DFT results

PBEsol gives TiSiC$_{2}$ in P-4m2 a bulk modulus B of 189 GPa.
MACE-MPA-0 (machine-learned potential) gives ZnPd$_{2}$Zr$_{3}$ in P4mm a bulk modulus B of 124 GPa.
MACE-MPA-0 (machine-learned potential) gives Ag2Au3Sn in P1 a bulk modulus B of 88 GPa.
r2SCAN predicts that BiAlBa$_{2}$O$_{6}$ in Fm-3m has a bulk modulus B of 147 GPa.
PBEsol predicts that TiMoRu6 in P4/mmm has a bulk modulus B of 297 GPa.
rev-vdW-DF2 gives ordered Sn$_{0.375}$Si$_{0.625}$ in R3m a bulk modulus B of 60 GPa.
PET-OMat-S (machine-learned potential) predicts that Hf3NbPd2 in P4mm has a bulk modulus B of 139 GPa.
SevenNet-0 (machine-learned potential) predicts that Cu$_{3}$SbTe$_{4}$ in P-43m has a bulk modulus B of 44 GPa.
MACE-MPA-0 (machine-learned potential) gives Cd$_{3}$MgSe$_{3}$Te in P3m1 a bulk modulus B of 39 GPa.
HSE06 predicts that Zn$_{3}$AuNi$_{2}$ in P4/mmm has a bulk modulus B of 136 GPa.
PBEsol predicts that Sn$_{2}$S$_{5}$ in C2/m has a bulk modulus B of 19 GPa.
MACE-MPA-0 (machine-learned potential) predicts that Sc$_{2}$Te in P4/nmm has a bulk modulus B of 43 GPa.
PBEsol predicts that ScWN3 in P21/m has a bulk modulus B of 140 GPa.
PBEsol gives Ti$_{4}$ScHf$_{3}$Sb$_{4}$ in I4mm a bulk modulus B of 125 GPa.
GFN1-xTB (tight binding) gives Pb4MgTeSe4 in I4/m a bulk modulus B of 77 GPa.
HISS gives ScMgS$_{2}$ in R-3m a bulk modulus B of 95 GPa.